CuCd2InS4 (Cm, monoclinic) was studied in HSE06, where its enthalpy of formation equals -0.67 eV/atom.

Within r2SCAN, C15 HfFe2 (Fd-3m, cubic) is found to have an enthalpy of formation of -0.26 eV/atom.

Within r2SCAN+rVV10, V5GaC2 (Cmcm, orthorhombic) (spin polarization neglected) is found to have an enthalpy of formation of -0.49 eV/atom.

Within r2SCAN, α-Ga4GeO8 (C2/m, monoclinic) is found to have an enthalpy of formation of -2.00 eV/atom.

Within r2SCAN, Na3GaS3 (P21/c, monoclinic) is found to have an enthalpy of formation of -1.23 eV/atom.

YScSe3 (Cmcm) was studied in r2SCAN, where its enthalpy of formation equals -2.06 eV/atom.

Sc4Hf3O12 (P-1, triclinic) was studied in r2SCAN, where its enthalpy of formation equals -3.81 eV/atom.

Within r2SCAN+rVV10, Ba2GaGeN (P21/m) is found to have an enthalpy of formation of -0.79 eV/atom.

Within r2SCAN, scheelite-type CaZnF4 is found to have an enthalpy of formation of -3.40 eV/atom.

Within r2SCANh, CaZrN2 (R-3m, rhombohedral) is found to have an enthalpy of formation of -1.78 eV/atom.

langasite-type CTGS was studied in r2SCAN, where its enthalpy of formation equals -2.91 eV/atom.

Within r2SCAN, HoNiC2 (Amm2, orthorhombic) is found to have an enthalpy of formation of -0.47 eV/atom.